Q: What does DFT-r2SCAN give for an O atom (bonded to 2 In, 1 Ga and 1 Zn; 3.88 Å from the defect) at interstitial H (charge +1; as a hydroxyl; nearest metals Ga at 2.3 Å, Ga at 2.5 Å, Ga at 2.6 Å, In at 2.7 Å and In at 3.5 Å) in amorphous oxide with a metal composition of In:Ga:Zn = 2:2:1 (remark: not checked against measurements; a learned potential made the glass; includes a lasting rearrangement of the glass; without the cell's charged background, about 0.2 eV higher per unit of positive charge; with the core hole its sign may differ)?
A: The initial-state O 1s binding-energy shift (relative to its element's mean in the defect-free film) is 0.05 eV and the initial-state O 1s binding-energy shift (relative to the same atom without the defect) is 0.04 eV.

Task: estimate the DFT-r2SCAN result for an O atom (neighbours Ga at 1.86 Å (which has 5 O), Ga at 1.89 Å (4 O), Ga at 1.89 Å (4 O)) in non-crystalline Ga₂O₃ (defect-free, quenched sample 3) (remark: not checked against measurements; a learned potential made the glass).
Answer: initial-state O 1s binding-energy shift (relative to its element's mean in the defect-free film) 0.40 eV

Task: estimate the DFT-r2SCAN result for an O atom (bonded to 2 In and 1 Ga; 3.04 Å from the defect) at interstitial H (charge -1; as H on metal; nearest metals In at 1.9 Å, In at 2.3 Å, In at 2.9 Å, Ga at 3.1 Å and Ga at 3.4 Å) in amorphous oxide with a metal composition of In:Ga:Zn = 10:1:1 (remark: not checked against measurements; a learned potential made the glass; usually not the lowest form at this charge; without the cell's charged background, about 0.2 eV higher per unit of positive charge; with the core hole its sign may differ).
Answer: initial-state O 1s binding-energy shift (relative to its element's mean in the defect-free film) 0.08 eV and initial-state O 1s binding-energy shift (relative to the same atom without the defect) -0.07 eV

Task: estimate the DFT-r2SCAN result for an O atom (bonded to 2 Ga and 1 Zn; 3.14 Å from the defect) at an O vacancy holding one H (charge +1; as H on metal; the missing O was bonded to 2 In and 2 Zn; nearest metals Zn at 2.0 Å, Zn at 2.0 Å, In at 2.1 Å, Zn at 3.2 Å and Ga at 3.3 Å) in non-crystalline InGaZnO₄ formed by cooling at 270 kelvin per picosecond (remark: not checked against measurements; a learned potential made the glass; includes a lasting rearrangement of the glass; without the cell's charged background, about 0.2 eV higher per unit of positive charge; with the core hole its sign may differ).
Answer: initial-state O 1s binding-energy shift (relative to its element's mean in the defect-free film) 0.08 eV and initial-state O 1s binding-energy shift (relative to the same atom without the defect) -0.09 eV

Q: What does DFT-r2SCAN give for an O atom (bonded to 1 In, 1 Ga and 1 Zn; 3.05 Å from the defect) at interstitial H (charge +1; as a hydroxyl; nearest metals Zn at 2.5 Å, In at 2.5 Å, Ga at 2.5 Å, Zn at 2.6 Å and In at 2.7 Å) in amorphous oxide with a metal composition of In:Ga:Zn = 1:3:2 (remark: not checked against measurements; a learned potential made the glass; without the cell's charged background, about 0.2 eV higher per unit of positive charge; with the core hole its sign may differ)?
A: The initial-state O 1s binding-energy shift (relative to its element's mean in the defect-free film) is -0.15 eV and the initial-state O 1s binding-energy shift (relative to the same atom without the defect) is 0.11 eV.

Q: What does DFT-r2SCAN give for an O atom (bonded to 1 In and 2 Ga; 3.72 Å from the defect) at an O vacancy holding one H (charge +1; as H on metal; the missing O was bonded to 1 In and 2 Ga; nearest metals Ga at 1.8 Å, In at 2.2 Å, Ga at 2.9 Å, Ga at 3.4 Å and Ga at 3.6 Å) in amorphous In-Ga-Zn oxide (In:Ga:Zn = 2:3:1) (remark: not checked against measurements; a learned potential made the glass; includes a lasting rearrangement of the glass; without the cell's charged background, about 0.2 eV higher per unit of positive charge; with the core hole its sign may differ)?
A: The initial-state O 1s binding-energy shift (relative to its element's mean in the defect-free film) is -0.54 eV and the initial-state O 1s binding-energy shift (relative to the same atom without the defect) is -0.06 eV.

Q: What does DFT-r2SCAN give for an O atom (neighbours Zn at 1.91 Å (which has 4 O), Zn at 1.99 Å (5 O), In at 2.13 Å (5 O), Zn at 2.35 Å (5 O)) in amorphous oxide with a metal composition of In:Ga:Zn = 5:1:3 (defect-free, quenched sample 2) (remark: not checked against measurements; a learned potential made the glass)?
A: The initial-state O 1s binding-energy shift (relative to its element's mean in the defect-free film) is -0.10 eV.

Q: What does DFT-r2SCAN give for an O atom (bonded to 1 In and 2 Ga; 3.79 Å from the defect) at an O vacancy holding one H (charge -1; as H on metal; the missing O was bonded to 1 In and 2 Ga; nearest metals Ga at 1.9 Å, Ga at 2.0 Å, In at 2.2 Å, In at 3.1 Å and Ga at 3.2 Å) in In-Ga-O in the amorphous phase (In:Ga at. ratio 1:1) (remark: not checked against measurements; a learned potential made the glass; it may ionize in a larger cell; metals trap two of the electrons, and in HSE06 such forms are almost never as stable as charge +1; without the cell's charged background, about 0.2 eV higher per unit of positive charge; with the core hole its sign may differ)?
A: The initial-state O 1s binding-energy shift (relative to its element's mean in the defect-free film) is -0.59 eV and the initial-state O 1s binding-energy shift (relative to the same atom without the defect) is 0.02 eV.

Task: estimate the DFT-r2SCAN result for an O atom (neighbours In at 2.08 Å (which has 6 O), In at 2.15 Å (5 O), In at 2.16 Å (5 O), In at 2.26 Å (6 O)) in non-crystalline In₂O₃ (defect-free, quenched sample 1) (remark: not checked against measurements; a learned potential made the glass).
Answer: initial-state O 1s binding-energy shift (relative to its element's mean in the defect-free film) -0.15 eV

Q: What does DFT-r2SCAN give for an O atom (bonded to 1 In and 2 Ga; 3.68 Å from the defect) at interstitial H (charge +1; as a hydroxyl; nearest metals Ga at 2.5 Å, Ga at 2.6 Å, Ga at 2.6 Å, In at 2.8 Å and In at 2.9 Å) in In-Ga-O in the amorphous phase (In:Ga at. ratio 2:1) (remark: not checked against measurements; a learned potential made the glass; without the cell's charged background, about 0.2 eV higher per unit of positive charge; with the core hole its sign may differ)?
A: The initial-state O 1s binding-energy shift (relative to its element's mean in the defect-free film) is -0.46 eV and the initial-state O 1s binding-energy shift (relative to the same atom without the defect) is 0.11 eV.

Task: estimate the DFT-r2SCAN result for an O atom (bonded to 4 In; to 3 In without the defect; 3.63 Å from the defect) at interstitial H (charge -1; as a hydroxyl; nearest metals In at 2.4 Å, Zn at 2.6 Å, In at 2.8 Å, In at 2.8 Å and In at 3.1 Å) in amorphous In-Ga-Zn oxide (In:Ga:Zn = 4:1:1) (remark: not checked against measurements; a learned potential made the glass; metals trap two of the electrons, and in HSE06 such forms are almost never as stable as charge +1; includes a lasting rearrangement of the glass; without the cell's charged background, about 0.2 eV higher per unit of positive charge; with the core hole its sign may differ).
Answer: initial-state O 1s binding-energy shift (relative to its element's mean in the defect-free film) -0.41 eV and initial-state O 1s binding-energy shift (relative to the same atom without the defect) 0.07 eV

Q: What does DFT-r2SCAN give for an O atom (bonded to 2 In and 1 Ga; 2.66 Å from the defect) at an O vacancy holding one H (charge +1; as H on metal; the missing O was bonded to 2 In and 2 Ga; nearest metals Ga at 2.0 Å, In at 2.1 Å, Ga at 2.3 Å, In at 2.7 Å and Ga at 3.3 Å) in In-Ga-O in the amorphous phase (In:Ga at. ratio 3:1) (remark: not checked against measurements; a learned potential made the glass; without the cell's charged background, about 0.2 eV higher per unit of positive charge; with the core hole its sign may differ)?
A: The initial-state O 1s binding-energy shift (relative to its element's mean in the defect-free film) is 0.01 eV and the initial-state O 1s binding-energy shift (relative to the same atom without the defect) is 0.17 eV.

Q: What does DFT-r2SCAN give for an O atom (bonded to 2 In and 2 Ga; 2.73 Å from the defect) at an O vacancy holding two H (charge +2; as one H on metal and a hydroxyl; the missing O was bonded to 2 In, 1 Ga and 1 Zn; nearest metals Zn at 2.0 Å, Ga at 2.1 Å, In at 2.5 Å, In at 2.9 Å and Ga at 3.2 Å) in amorphous oxide with a metal composition of In:Ga:Zn = 1:2:1 (remark: not checked against measurements; a learned potential made the glass; without the cell's charged background, about 0.2 eV higher per unit of positive charge; with the core hole its sign may differ)?
A: The initial-state O 1s binding-energy shift (relative to its element's mean in the defect-free film) is -0.03 eV and the initial-state O 1s binding-energy shift (relative to the same atom without the defect) is 0.06 eV.

Q: What does DFT-r2SCAN give for an O atom (bonded to 1 In and 2 Ga; 2.52 Å from the defect) at an O vacancy (charge +2; the missing O was bonded to 2 In and 2 Ga; nearest metals In at 2.2 Å, Ga at 2.2 Å, Ga at 2.3 Å, In at 2.4 Å and In at 3.0 Å) in amorphous oxide with a metal composition of In:Ga:Zn = 3:2:1 (remark: not checked against measurements; a learned potential made the glass; includes a lasting rearrangement of the glass; without the cell's charged background, about 0.2 eV higher per unit of positive charge; with the core hole its sign may differ)?
A: The initial-state O 1s binding-energy shift (relative to its element's mean in the defect-free film) is 0.08 eV and the initial-state O 1s binding-energy shift (relative to the same atom without the defect) is 0.22 eV.

Task: estimate the DFT-r2SCAN result for an O atom (bonded to 1 In, 1 Ga and 1 Zn; 2.22 Å from the defect) at interstitial H (charge +1; as a hydroxyl; nearest metals Zn at 2.5 Å, In at 2.7 Å, Zn at 2.7 Å, In at 2.8 Å and Zn at 2.8 Å) in amorphous oxide with a metal composition of In:Ga:Zn = 3:1:1 (remark: not checked against measurements; a learned potential made the glass; without the cell's charged background, about 0.2 eV higher per unit of positive charge; with the core hole its sign may differ).
Answer: initial-state O 1s binding-energy shift (relative to its element's mean in the defect-free film) 0.08 eV and initial-state O 1s binding-energy shift (relative to the same atom without the defect) 0.13 eV

Task: estimate the DFT-r2SCAN result for an O atom (bonded to 1 In and 3 Zn; 2.99 Å from the defect) at an O vacancy (charge 0; the missing O was bonded to 2 In and 2 Zn; nearest metals Zn at 2.1 Å, In at 2.3 Å, Zn at 2.3 Å, In at 2.5 Å and Zn at 2.9 Å) in amorphous In-Ga-Zn oxide (In:Ga:Zn = 5:1:6) (remark: not checked against measurements; a learned potential made the glass; it may ionize in a larger cell; with the core hole its sign may differ).
Answer: initial-state O 1s binding-energy shift (relative to its element's mean in the defect-free film) 0.40 eV and initial-state O 1s binding-energy shift (relative to the same atom without the defect) -0.01 eV

Task: estimate the DFT-r2SCAN result for an O atom (bonded to 1 In and 2 Ga; to 2 In and 2 Ga without the defect; 1.80 Å from the defect) at an O vacancy (charge +2; the missing O was bonded to 1 In and 2 Ga; nearest metals Ga at 2.1 Å, In at 2.1 Å, Ga at 2.2 Å, Ga at 2.6 Å and Ga at 3.4 Å) in amorphous In-Ga oxide (In:Ga = 1:2) (remark: not checked against measurements; a learned potential made the glass; includes a lasting rearrangement of the glass; without the cell's charged background, about 0.2 eV higher per unit of positive charge; with the core hole its sign may differ).
Answer: initial-state O 1s binding-energy shift (relative to its element's mean in the defect-free film) 0.03 eV and initial-state O 1s binding-energy shift (relative to the same atom without the defect) 0.31 eV

Task: estimate the DFT-r2SCAN result for an O atom (bonded to 2 Ga and 1 Zn; 3.45 Å from the defect) at an O vacancy (charge +2; the missing O was bonded to 1 In and 2 Zn; nearest metals In at 2.3 Å, Zn at 2.6 Å, Zn at 2.9 Å, Zn at 2.9 Å and Zn at 3.1 Å) in amorphous oxide with a metal composition of In:Ga:Zn = 1:3:6 (remark: not checked against measurements; a learned potential made the glass; without the cell's charged background, about 0.2 eV higher per unit of positive charge; with the core hole its sign may differ).
Answer: initial-state O 1s binding-energy shift (relative to its element's mean in the defect-free film) -0.03 eV and initial-state O 1s binding-energy shift (relative to the same atom without the defect) -0.20 eV

Task: estimate the DFT-r2SCAN result for an O atom (bonded to 2 In and 2 Zn; 3.54 Å from the defect) at an O vacancy (charge 0; the missing O was bonded to 2 In and 2 Zn; nearest metals Zn at 1.6 Å, Zn at 1.7 Å, In at 1.9 Å, In at 2.6 Å and Ga at 3.4 Å) in amorphous oxide with a metal composition of In:Ga:Zn = 2:1:2 (remark: not checked against measurements; a learned potential made the glass; with the core hole its sign may differ).
Answer: initial-state O 1s binding-energy shift (relative to its element's mean in the defect-free film) 0.01 eV and initial-state O 1s binding-energy shift (relative to the same atom without the defect) -0.14 eV

Q: What does DFT-r2SCAN give for an O atom (bonded to 2 In and 2 Zn; 3.17 Å from the defect) at interstitial H (charge -1; as a hydroxyl; nearest metals Ga at 2.5 Å, In at 2.5 Å, In at 2.6 Å, In at 2.7 Å and Zn at 2.8 Å) in amorphous oxide with a metal composition of In:Ga:Zn = 1:1:4 (remark: not checked against measurements; a learned potential made the glass; it may ionize in a larger cell; metals trap two of the electrons, and in HSE06 such forms are almost never as stable as charge +1; includes a lasting rearrangement of the glass; without the cell's charged background, about 0.2 eV higher per unit of positive charge; with the core hole its sign may differ)?
A: The initial-state O 1s binding-energy shift (relative to its element's mean in the defect-free film) is -0.05 eV and the initial-state O 1s binding-energy shift (relative to the same atom without the defect) is -0.14 eV.

Q: What does DFT-r2SCAN give for an O atom (bonded to 4 Zn; 3.57 Å from the defect) at interstitial H (charge -1; as a hydroxyl; nearest metals Zn at 2.2 Å, Zn at 2.3 Å, Zn at 2.4 Å, Zn at 2.6 Å and In at 2.8 Å) in amorphous In-Zn oxide (In:Zn = 1:3) (remark: not checked against measurements; a learned potential made the glass; it may ionize in a larger cell; metals trap two of the electrons, and in HSE06 such forms are almost never as stable as charge +1; without the cell's charged background, about 0.2 eV higher per unit of positive charge; with the core hole its sign may differ)?
A: The initial-state O 1s binding-energy shift (relative to its element's mean in the defect-free film) is -0.25 eV and the initial-state O 1s binding-energy shift (relative to the same atom without the defect) is -0.10 eV.

Q: What does DFT-r2SCAN give for an O atom (of a hydroxyl; neighbours Zn at 2.05 Å (which has 5 O), In at 2.24 Å (6 O), Zn at 2.24 Å (4 O); H at 0.972 Å; 0.97 Å from the defect) at interstitial H (charge -1; as a hydroxyl; nearest metals Zn at 2.5 Å, In at 2.6 Å, Zn at 2.6 Å, Zn at 2.9 Å and Zn at 3.0 Å) in amorphous oxide with a metal composition of In:Ga:Zn = 1:1:2 (remark: not checked against measurements; a learned potential made the glass; it may ionize in a larger cell; metals trap two of the electrons, and in HSE06 such forms are almost never as stable as charge +1; includes a lasting rearrangement of the glass; without the cell's charged background, about 0.2 eV higher per unit of positive charge; with the core hole its sign may differ)?
A: The initial-state O 1s binding-energy shift (relative to its element's mean in the defect-free film) is 0.56 eV and the initial-state O 1s binding-energy shift (relative to the same atom without the defect) is 0.41 eV.

Task: estimate the DFT-r2SCAN result for an O atom (bonded to 2 In and 2 Zn; 3.15 Å from the defect) at interstitial H (charge +1; as a hydroxyl; nearest metals Zn at 2.3 Å, In at 2.6 Å, In at 2.7 Å, In at 2.8 Å and In at 2.8 Å) in In-Zn-O in the amorphous phase (In:Zn at. ratio 2:1) (remark: not checked against measurements; a learned potential made the glass; without the cell's charged background, about 0.2 eV higher per unit of positive charge; with the core hole its sign may differ).
Answer: initial-state O 1s binding-energy shift (relative to its element's mean in the defect-free film) 0.33 eV and initial-state O 1s binding-energy shift (relative to the same atom without the defect) 0.07 eV

Q: What does DFT-r2SCAN give for an O atom (bonded to 2 In, 1 Ga and 1 Zn; 2.59 Å from the defect) at an O vacancy holding two H (charge 0; as two H on metals; the missing O was bonded to 2 In and 2 Zn; nearest metals Zn at 2.0 Å, In at 2.1 Å, In at 2.2 Å, Zn at 2.5 Å and Zn at 3.4 Å) in amorphous oxide with a metal composition of In:Ga:Zn = 2:1:1 (remark: not checked against measurements; a learned potential made the glass; with the core hole its sign may differ)?
A: The initial-state O 1s binding-energy shift (relative to its element's mean in the defect-free film) is 0.16 eV and the initial-state O 1s binding-energy shift (relative to the same atom without the defect) is -0.22 eV.

Task: estimate the DFT-r2SCAN result for an O atom (bonded to 1 In, 1 Ga and 2 Zn; 3.55 Å from the defect) at an O vacancy holding one H (charge -1; as H on metal; the missing O was bonded to 2 In and 1 Ga; nearest metals Ga at 1.7 Å, In at 2.1 Å, Zn at 2.7 Å, In at 3.4 Å and Zn at 3.5 Å) in amorphous oxide with a metal composition of In:Ga:Zn = 4:2:3 (remark: not checked against measurements; a learned potential made the glass; it may ionize in a larger cell; metals trap two of the electrons, and in HSE06 such forms are almost never as stable as charge +1; includes a lasting rearrangement of the glass; without the cell's charged background, about 0.2 eV higher per unit of positive charge; with the core hole its sign may differ).
Answer: initial-state O 1s binding-energy shift (relative to its element's mean in the defect-free film) -0.65 eV and initial-state O 1s binding-energy shift (relative to the same atom without the defect) -0.88 eV

Q: What does DFT-r2SCAN give for an O atom (bonded to 3 Ga; 2.63 Å from the defect) at interstitial H (charge -1; as a hydroxyl; nearest metals Ga at 2.4 Å, Zn at 2.5 Å, Zn at 2.5 Å, Ga at 2.8 Å and In at 3.0 Å) in amorphous oxide with a metal composition of In:Ga:Zn = 1:4:1 (remark: not checked against measurements; a learned potential made the glass; it may ionize in a larger cell; metals trap two of the electrons, and in HSE06 such forms are almost never as stable as charge +1; without the cell's charged background, about 0.2 eV higher per unit of positive charge; with the core hole its sign may differ)?
A: The initial-state O 1s binding-energy shift (relative to its element's mean in the defect-free film) is -0.08 eV and the initial-state O 1s binding-energy shift (relative to the same atom without the defect) is 0.10 eV.

Q: What does DFT-r2SCAN give for an O atom (bonded to 3 Zn; 3.12 Å from the defect) at an O vacancy (charge 0; the missing O was bonded to 2 Ga and 2 Zn; nearest metals Ga at 1.4 Å, Ga at 1.6 Å, Zn at 2.1 Å, Zn at 2.6 Å and Ga at 3.4 Å) in Ga-Zn-O in the amorphous phase (Ga:Zn at. ratio 2:1) (remark: not checked against measurements; a learned potential made the glass; with the core hole its sign may differ)?
A: The initial-state O 1s binding-energy shift (relative to its element's mean in the defect-free film) is -1.12 eV and the initial-state O 1s binding-energy shift (relative to the same atom without the defect) is 0.11 eV.